Within diffusion Monte Carlo on cohesion (with LDA's fixed nodes, against r²SCAN), NaSrP (space group P-62m) is found to have a change in cohesive energy on going from DFT to diffusion QMC of -0.06 eV atom⁻¹.
Within diffusion Monte Carlo on cohesion (with LDA's fixed nodes, against r²SCAN), BaMg2Si2O7 (space group C2/c) is found to have a change in cohesive energy on going from DFT to diffusion QMC of -0.05 eV atom⁻¹.